a-Al-Y-Zr-O (cation ratio Al:Y:Zr = 36:34:30)
functional: r2SCAN with HSE06's shift
remark: a learned potential made the glass
computed Tauc gap: 5.46 eV
refractive index at 633 nm: 1.950

amorphous germanium-antimony-tellurium (5 at.% Ge, 11 at.% Sb and 84 at.% Te)
functional: r2SCAN+D3
remark: a learned potential made the glass
formation energy: 0.0699 eV/atom

a-Sn-Al-Ge-O (cation ratio Sn:Al:Ge = 50:40:10)
functional: DFT-r2SCAN
remark: a learned potential made the glass
static dielectric constant: 12.3

a-Zn-In-Si-Hf-O (cation ratio Zn:In:Si:Hf = 35:26:26:13)
functional: r2SCAN+rVV10
remark: a learned potential made the glass
density: 5.706 g/cm³
Young's modulus: 98.1 GPa
mean coordination of the cations: 4.85
mean bond length: 1.985 Å
formation energy: -2.38 eV/atom

amorphous cobalt-boron-phosphorus alloy (62 at.% Co, 33 at.% B and 5 at.% P)
functional: DFT-r2SCAN
remark: a learned potential made the glass
density: 7.723 g/cm³
mean coordination: 11.6
mean bond length: 2.319 Å
formation energy: -0.0773 eV/atom

a-Zr24.9Lu7Y4.3Al2.7O41.5N19.5
functional: DFT-r2SCAN
remark: a learned potential made the glass
static dielectric constant: 23.5

amorphous gallium-germanium-tellurium-selenium (14 at.% Ga, 29 at.% Ge, 17 at.% Te and 40 at.% Se)
functional: DFT-r2SCAN
remark: a learned potential made the glass
static dielectric constant: 17.1

amorphous Hf72Mg13Si9Al6 oxide
functional: r2SCAN+rVV10
remark: a learned potential made the glass
density: 8.016 g/cm³
Young's modulus: 144 GPa
mean coordination of the cations: 5.88
mean bond length: 2.056 Å
formation energy: -3.55 eV/atom

a-Al-Mg-Zr-Si-O (cation ratio Al:Mg:Zr:Si = 50:25:16:9)
functional: r2SCAN with HSE06's shift
remark: a learned potential made the glass
computed Tauc gap: 5.72 eV
refractive index at 633 nm: 1.759

a-IGZO (Zn:In:Ga = 63:24:13)
functional: r2SCAN+rVV10
remark: a learned potential made the glass
density: 5.875 g/cm³
Young's modulus: 97.4 GPa
mean coordination of the cations: 4.51
mean bond length: 2.022 Å
formation energy: -1.66 eV/atom

a-IGTO (Ga:Sn:In = 50:32:18)
functional: DFT-r2SCAN
remark: a learned potential made the glass
static dielectric constant: 13.1

a-(Hf0.53Si0.4Zr0.07)O2
functional: r2SCAN with HSE06's shift
remark: a learned potential made the glass
computed Tauc gap: 5.69 eV
refractive index at 633 nm: 1.879

a-Si-Al-Ca-O (cation ratio Si:Al:Ca = 43:37:20)
functional: r2SCAN with HSE06's shift
remark: a learned potential made the glass
computed Tauc gap: 6.41 eV
refractive index at 633 nm: 1.593

amorphous Zr66Al34 oxynitride with 22% N
functional: DFT-r2SCAN
remark: a learned potential made the glass
static dielectric constant: 19.7

amorphous Co71Ta17P12
functional: DFT-r2SCAN
remark: a learned potential made the glass
density: 10.65 g/cm³
mean coordination: 12.4
mean bond length: 2.569 Å
formation energy: -0.101 eV/atom

a-Al34Si7.5O43.9N14.6
functional: DFT-r2SCAN
remark: a learned potential made the glass
static dielectric constant: 8.55

a-Al-Ta-Zr-Si-O (cation ratio Al:Ta:Zr:Si = 40:37:18:5)
functional: DFT-r2SCAN
remark: a learned potential made the glass
static dielectric constant: 14.0

amorphous germanium-arsenic-tellurium (35 at.% Ge, 33 at.% As and 32 at.% Te)
functional: r2SCAN with HSE06's shift
remark: a learned potential made the glass
refractive index at 1550 nm: 4.483

amorphous Hf72Zr17Ba11 oxide
functional: r2SCAN with HSE06's shift
remark: a learned potential made the glass
computed Tauc gap: 5.38 eV
refractive index at 633 nm: 2.051

a-Al-Zr-Hf-O (cation ratio Al:Zr:Hf = 58:35:7)
functional: DFT-r2SCAN
remark: a learned potential made the glass
static dielectric constant: 15.4

a-Si24.8B15.2O34.8N25.2
functional: r2SCAN+rVV10
remark: a learned potential made the glass
density: 2.255 g/cm³
Young's modulus: 93.1 GPa
mean coordination of the cations: 3.56
mean bond length: 1.595 Å
formation energy: -1.94 eV/atom

a-Nb-Hf-O (cation ratio Nb:Hf = 75:25)
functional: r2SCAN with HSE06's shift
remark: a learned potential made the glass
computed Tauc gap: 4.30 eV
refractive index at 633 nm: 2.072

amorphous In82Mg18 oxide
functional: DFT-r2SCAN
remark: a learned potential made the glass
static dielectric constant: 16.0

amorphous Al54Ba25Si16Zr5 oxide
functional: DFT-r2SCAN
remark: a learned potential made the glass
static dielectric constant: 9.28